Simulation summary

[DFT-HSE06] ScIn2N3 [Immm]: calculated electronic band gap = 1.81 eV